First-principles data

We ran r2SCAN meta-GGA on CaGeN₂ (I4̄2d) (remark: without LO-TO splitting) and found that its highest zone-center phonon frequency is 785 cm⁻¹. When RbSrPSe2S2 (Pnma) is calculated with r2SCAN+rVV10, the volume is 27.7 Å³ per atom. When CaTaN₂ (calcium tantalum nitride) (R3̄m) is calculated with a learned potential, quasi-harmonic to first order, on a structure that the potential relaxed and DFT didn't, the mean linear thermal expansion at 300 K by a learned potential is 8.3 10⁻⁶/K, the mean linear thermal expansion from 300 to 1000 K by a learned potential is 9.6 10⁻⁶/K, the mean Grüneisen parameter at 300 K by a learned potential is 1.93, the thermal pressure coefficient at 300 K by a learned potential is 5.21 MPa/K, the thermal expansion along a at 300 K by a learned potential is 8.0 10⁻⁶/K and the thermal expansion along b at 300 K by a learned potential is 8.0 10⁻⁶/K. When AcAgBi2 (P4/nmm) is calculated with anisotropic Eliashberg theory in PBEsol, the superconducting temperature by anisotropic Eliashberg theory is 0.6 K. We ran rev-vdW-DF2 on TaWTe4 (P-6m2) and found that its volume is 26.2 Å³ per atom. We ran PBEsol, for the best-conducting or the mean polarisation on intermetallic LiCaHg (Imm2) (wavelength: 633, thickness: 10) (remark: above a zero of ε1 at 3.51 eV that is too damped to count) and found that its energy of the lowest plasmon for the best-conducting or the mean polarisation is 6.83 eV. We ran the Bethe-Salpeter equation (on r2SCAN's bands, from G0W0's gap) on Ga₂Cs₂As₂O₇ (P3̄m1) (gap: G0W0) and found that its theoretical photon energy of the first bright exciton (counted from G0W0's gap) is 5.48 eV. When CsNaThTe3 (Cmcm) is calculated with r2SCAN meta-GGA, the density is 5.28 g/cm³, the energy above competing phases is 49 meV/atom and the cohesive energy is 3.80 eV/atom. When AgGaSe2 (P-4m2) is calculated with r2SCAN+rVV10, the net magnetic moment is 0.00 μB per atom. We ran r2SCAN meta-GGA on Nb₃K₄SbO₁₂ (R3m) and found that its static dielectric constant is 36.3. We ran DD-r2SCANH with spin-orbit coupling on YSrBaSbO₆ (F4̄3m) and found that its excess of the least direct gap over the band gap by DD-r2SCANH is 0.00 eV. We ran r2SCAN meta-GGA on B₂P₂O₇F₂ (P2₁2₁2) and found that its density is 2.27 g/cm³ and its cohesive energy is 5.64 eV/atom. We ran DFT (PBEsol) on intermetallic ScPdSn (F4̄3m) and found that its formation energy is -0.84 eV per atom. When Hg₃SbF₆ (P3̄m1) is calculated with r2SCAN+rVV10, for the best-conducting or the mean polarisation, the energy of the lowest plasmon for the best-conducting or the mean polarisation is 4.24 eV. We ran r2SCAN meta-GGA on ThIrSn (P-62m) and found that its volume is 22.7 Å³ per atom. We ran r2SCAN+rVV10 on NbNaBr₃Cl₅ (P1) and found that its volume is 28.1 Å³ per atom.